{"formula": "B₄O₃N₂", "sg": "C2/c, no. 15", "xc": "r²SCAN+rVV10", "formation energy [eV per atom]": -2.02}